[hybrid DFT (HSE06)] tetragonal AgI (space group P4/nmm), sheet, 3 layers: CBM depth below vacuum = 3.6 eV